GaInBSb3 in No. 44 by r2SCAN+SOC -> density of states within about 0.2 eV of the Fermi energy 0.050 states/eV per atom